With DFT-r2SCAN, we obtain for K3Cu3As2 in R-3m (temperature: 600, doping: 20) a complexity factor with 10²⁰ electrons per cm³ at 600 K of 5.0, a ratio of the best axis's peak power factor with electrons at 600 K to the worst axis's at that doping of 2.5, a complexity factor with 10²⁰ holes per cm³ at 600 K of 1.8 and a ratio of the best axis's peak power factor with holes at 600 K to the worst axis's at that doping of 1.3.